As2KPd2 [P4/mmm] / PET-OMat-S (machine-learned potential) / arithmetic mean of the Voigt and Reuss shear moduli: 29.45 GPa / VRH Young's modulus: 75.78 GPa / second-order elastic constant C11: 115.3 GPa / second-order elastic constant C12: 20.11 GPa / second-order elastic constant C13: 45.64 GPa / second-order elastic constant C33: 80.40 GPa
NbSi2W [Pmc21] / MACE-MPA-0 (machine-learned potential) / arithmetic mean of the Voigt and Reuss shear moduli: 71.01 GPa / VRH Young's modulus: 191.2 GPa / Poisson's ratio from the Hill-averaged bulk and shear moduli: 0.346 / longitudinal sound velocity v_l (polycrystalline): 5.690 km/s / aggregate shear-wave velocity V_S: 2.762 km/s / Debye temperature from elastic wave velocities: 375.9 K
SnSi2Ge3 [Imm2] / MACE-MPA-0 (machine-learned potential) / arithmetic mean of the Voigt and Reuss shear moduli: 30.58 GPa / VRH Young's modulus: 79.20 GPa / Poisson's ratio from the Hill-averaged bulk and shear moduli: 0.295 / calculated Vickers hardness (empirical relation): 4.618 GPa / longitudinal sound velocity v_l (polycrystalline): 4.802 km/s / aggregate shear-wave velocity V_S: 2.590 km/s
Al4CoNi2Rh [Fmm2] / PET-OMat-S (machine-learned potential) / arithmetic mean of the Voigt and Reuss shear moduli: 53.65 GPa / VRH Young's modulus: 145.3 GPa / highest Gamma-point phonon wavenumber of the calculated cell: 377.6 cm⁻¹ / configurational energy (Pmmm ordering taken as zero): 5.145 meV per atom
Al2AsGa4N5 [P3m1] / SevenNet-0 (machine-learned potential) / arithmetic mean of the Voigt and Reuss shear moduli: 42.42 GPa / VRH Young's modulus: 112.8 GPa / second-order elastic constant C11: 224.2 GPa / second-order elastic constant C12: 100.7 GPa / second-order elastic constant C13: 53.82 GPa / second-order elastic constant C33: 156.2 GPa
ordered In0.75Al0.25N [P3m1] / SevenNet-l3i5 (machine-learned potential) / arithmetic mean of the Voigt and Reuss shear moduli: 57.74 GPa / VRH Young's modulus: 152.2 GPa / second-order elastic constant C11: 220.7 GPa / second-order elastic constant C12: 107.2 GPa / second-order elastic constant C13: 86.82 GPa / second-order elastic constant C33: 248.3 GPa
rock-salt NSc / PET-MAD-S 1.6 (machine-learned potential) / arithmetic mean of the Voigt and Reuss shear moduli: 171.0 GPa / VRH Young's modulus: 400.3 GPa / second-order elastic constant C11: 425.1 GPa / second-order elastic constant C12: 91.19 GPa / second-order elastic constant C44: 173.8 GPa / Poisson's ratio from the Hill-averaged bulk and shear moduli: 0.171
NiPdPt2Si4 [Pm] / MACE-MPA-0 (machine-learned potential) / arithmetic mean of the Voigt and Reuss shear moduli: 67.27 GPa / VRH Young's modulus: 177.4 GPa
Fe6PdPt [P4/mmm] / EAM (force field) / arithmetic mean of the Voigt and Reuss shear moduli: 42.80 GPa / VRH Young's modulus: 117.1 GPa / second-order elastic constant C11: 169.0 GPa / second-order elastic constant C12: 137.0 GPa / second-order elastic constant C13: 138.4 GPa / second-order elastic constant C33: 167.7 GPa
AgAuZn2 [P4/mmm] / MACE-MPA-0 (machine-learned potential) / arithmetic mean of the Voigt and Reuss shear moduli: 18.86 GPa / VRH Young's modulus: 53.07 GPa / Poisson's ratio from the Hill-averaged bulk and shear moduli: 0.407 / longitudinal sound velocity v_l (polycrystalline): 3.272 km/s / aggregate shear-wave velocity V_S: 1.295 km/s / Debye temperature from elastic wave velocities: 173.1 K
SrAl2Ag [P4/mmm] / PET-OMat-S (machine-learned potential) / arithmetic mean of the Voigt and Reuss shear moduli: 23.34 GPa / VRH Young's modulus: 60.01 GPa / second-order elastic constant C11: 53.82 GPa / second-order elastic constant C12: 36.46 GPa / second-order elastic constant C13: 40.72 GPa / second-order elastic constant C33: 92.67 GPa
ClISc2Te2 [P3m1] / PET-OMAD-S+D3(BJ) (machine-learned potential) / arithmetic mean of the Voigt and Reuss shear moduli: 18.46 GPa / VRH Young's modulus: 46.03 GPa / second-order elastic constant C11: 63.86 GPa / second-order elastic constant C12: 14.16 GPa / second-order elastic constant C13: 19.87 GPa / second-order elastic constant C33: 41.02 GPa
Ba2NbO6Pb [P4/mmm] / MACE-MPA-0 (machine-learned potential) / arithmetic mean of the Voigt and Reuss shear moduli: 52.98 GPa / VRH Young's modulus: 137.5 GPa / second-order elastic constant C11: 183.1 GPa / second-order elastic constant C12: 86.33 GPa / second-order elastic constant C13: 65.21 GPa / second-order elastic constant C33: 221.4 GPa
CdHg2SeTe2 [P3m1] / PET-MAD-S 1.6 (machine-learned potential) / arithmetic mean of the Voigt and Reuss shear moduli: 10.50 GPa / VRH Young's modulus: 28.99 GPa / second-order elastic constant C11: 61.32 GPa / second-order elastic constant C12: 31.39 GPa / second-order elastic constant C13: 27.29 GPa / second-order elastic constant C33: 68.55 GPa
zinc-blende SiGe [F-43m] / AM05 / arithmetic mean of the Voigt and Reuss shear moduli: 56.84 GPa / VRH Young's modulus: 137.8 GPa / relative energy vs. the R-3m polymorph: 6.74 meV per atom
Ge3N8Zr3 [R3] / PET-OMat-S+D3(BJ) (machine-learned potential) / arithmetic mean of the Voigt and Reuss shear moduli: 54.67 GPa / VRH Young's modulus: 124.6 GPa / second-order elastic constant C11: 118.5 GPa / second-order elastic constant C12: 11.32 GPa / second-order elastic constant C13: 15.01 GPa / second-order elastic constant C33: 219.7 GPa
LaPb3 [Pm-3m] / PET-OMAD-S (machine-learned potential) / arithmetic mean of the Voigt and Reuss shear moduli: 8.71 GPa / VRH Young's modulus: 24.53 GPa / second-order elastic constant C11: 47.96 GPa / second-order elastic constant C12: 42.83 GPa / second-order elastic constant C44: 18.48 GPa / Poisson's ratio from the Hill-averaged bulk and shear moduli: 0.408
fcc Au / SevenNet-l3i5 (machine-learned potential) / arithmetic mean of the Voigt and Reuss shear moduli: 9.85 GPa / VRH Young's modulus: 28.87 GPa / second-order elastic constant C11: 154.2 GPa / second-order elastic constant C12: 131.5 GPa / second-order elastic constant C44: 8.96 GPa; vs expt.: shear modulus 28.5 GPa (polycrystal, hard drawn), Young's modulus 79 GPa (annealed), C11 192.3 GPa (fcc, 300 K), C12 162.98 GPa (single crystal, 296.5 K), C44 42 GPa (fcc, 298 K)
CoNb3 [Pm-3n] / PET-OMat-S (machine-learned potential) / arithmetic mean of the Voigt and Reuss shear moduli: 82.62 GPa / VRH Young's modulus: 215.3 GPa / second-order elastic constant C11: 372.2 GPa / second-order elastic constant C12: 87.05 GPa / second-order elastic constant C44: 56.40 GPa / Poisson's ratio from the Hill-averaged bulk and shear moduli: 0.303
NaTaSO2 [P4/mmm] / MACE-MPA-0+D3(BJ) (machine-learned potential) / arithmetic mean of the Voigt and Reuss shear moduli: 79.88 GPa / VRH Young's modulus: 201.9 GPa / second-order elastic constant C11: 383.2 GPa / second-order elastic constant C12: 71.32 GPa / second-order elastic constant C13: 45.26 GPa / second-order elastic constant C33: 232.6 GPa
Ac2PbZn [Fm-3m] / PET-OMat-S (machine-learned potential) / arithmetic mean of the Voigt and Reuss shear moduli: 12.30 GPa / VRH Young's modulus: 33.17 GPa / second-order elastic constant C11: 46.56 GPa / second-order elastic constant C12: 31.45 GPa / second-order elastic constant C44: 17.06 GPa / Poisson's ratio from the Hill-averaged bulk and shear moduli: 0.348
ordered Mg0.5Zn0.5Se [R3m] / GGA-PBEsol / arithmetic mean of the Voigt and Reuss shear moduli: 19.87 GPa / VRH Young's modulus: 53.19 GPa / second-order elastic constant C11: 87.02 GPa / second-order elastic constant C12: 40.34 GPa / second-order elastic constant C13: 35.64 GPa
BiSbTe2 [P3m1] / MACE-MPA-0+D3(BJ) (machine-learned potential) / arithmetic mean of the Voigt and Reuss shear moduli: 17.35 GPa / VRH Young's modulus: 45.50 GPa / second-order elastic constant C11: 66.51 GPa / second-order elastic constant C12: 23.92 GPa / second-order elastic constant C13: 32.36 GPa / second-order elastic constant C33: 51.90 GPa
Al4NbTi [Amm2] / MACE-MPA-0 (machine-learned potential) / arithmetic mean of the Voigt and Reuss shear moduli: 78.66 GPa / VRH Young's modulus: 198.7 GPa / Poisson's ratio from the Hill-averaged bulk and shear moduli: 0.263 / longitudinal sound velocity v_l (polycrystalline): 7.522 km/s / aggregate shear-wave velocity V_S: 4.266 km/s / Debye temperature from elastic wave velocities: 561.3 K
Cu3Au-type PbPt3 / PET-OMAD-S (machine-learned potential) / arithmetic mean of the Voigt and Reuss shear moduli: 46.85 GPa / VRH Young's modulus: 129.7 GPa / second-order elastic constant C11: 233.6 GPa / second-order elastic constant C12: 162.1 GPa / second-order elastic constant C44: 56.17 GPa / Poisson's ratio from the Hill-averaged bulk and shear moduli: 0.384
MoSSe [P63mc] / GFN1-xTB (tight binding) (remark: doubtful: it relaxed to a cell whose proportions differ from the given one's by over 8%) / arithmetic mean of the Voigt and Reuss shear moduli: 22.56 GPa / VRH Young's modulus: 58.73 GPa / second-order elastic constant C11: 137.4 GPa / second-order elastic constant C12: 34.78 GPa / second-order elastic constant C13: 10.35 GPa
Ge5Si9 [R3m] / Tersoff (force field) / arithmetic mean of the Voigt and Reuss shear moduli: 54.70 GPa / VRH Young's modulus: 136.3 GPa / second-order elastic constant C11: 171.9 GPa / second-order elastic constant C12: 53.64 GPa / second-order elastic constant C13: 43.36 GPa / second-order elastic constant C33: 180.0 GPa
In2GaAs3 [P3m1] / PET-OMat-S (machine-learned potential) / arithmetic mean of the Voigt and Reuss shear moduli: 27.24 GPa / VRH Young's modulus: 69.45 GPa / second-order elastic constant C11: 91.60 GPa / second-order elastic constant C12: 33.89 GPa / second-order elastic constant C13: 27.62 GPa / second-order elastic constant C33: 101.5 GPa
NbSi2Zr [Pmc21] / MACE-MPA-0 (machine-learned potential) / arithmetic mean of the Voigt and Reuss shear moduli: 97.75 GPa / VRH Young's modulus: 245.8 GPa
Ag3Bi2SbSe6 [P-3m1] / SevenNet-l3i5 (machine-learned potential) / arithmetic mean of the Voigt and Reuss shear moduli: 15.25 GPa / VRH Young's modulus: 41.95 GPa / second-order elastic constant C11: 82.88 GPa / second-order elastic constant C12: 48.37 GPa / second-order elastic constant C13: 45.53 GPa / second-order elastic constant C33: 64.34 GPa
AlNbO4 [Pmn21] / MACE-MPA-0 (machine-learned potential) / arithmetic mean of the Voigt and Reuss shear moduli: 41.83 GPa / VRH Young's modulus: 112.7 GPa / Poisson's ratio from the Hill-averaged bulk and shear moduli: 0.347 / longitudinal sound velocity v_l (polycrystalline): 6.944 km/s / aggregate shear-wave velocity V_S: 3.364 km/s / Debye temperature from elastic wave velocities: 469.6 K
ordered In0.5Sc0.5N [P3m1] / PET-OMAD-S (machine-learned potential) / arithmetic mean of the Voigt and Reuss shear moduli: 46.80 GPa / VRH Young's modulus: 126.3 GPa / second-order elastic constant C11: 218.5 GPa / second-order elastic constant C12: 120.7 GPa / second-order elastic constant C13: 101.4 GPa / second-order elastic constant C33: 181.4 GPa